Computed values

CuGaO₂ grown at 1100 °C with copper share 1 and anion share 1, incorporating 25% CuScO₂ and 10^20.45 sodium dopant atoms per cm³ / r2SCAN / log10 of the p-type carrier density in 1/cm³ 20.22 / decimal logarithm of the compensation charge density in cm⁻³ 16.68 / log10 of the solubility limit in cm⁻³ 20.38 / supersaturation Δμ 0.0228 eV